Calculated properties

Crystal  Space group  System  Method  Result
AlSiTe₃  C2/m  (001) biaxial strain, ε = +0.5%  GW (G₀W₀@HSE06)  theoretical smallest direct gap 2.040 eV
SnSi7  Amm2  -  HSE06 hybrid DFT  theoretical band gap 0.77 eV
NbZnCu₄  F4̄3m  -  MS1  theoretical band gap 0.00 eV
SnSe  Fmm2  pressure: 3 GPa  HSE06 hybrid DFT  density of states within about 0.2 eV of the Fermi energy 0.065 states/eV per atom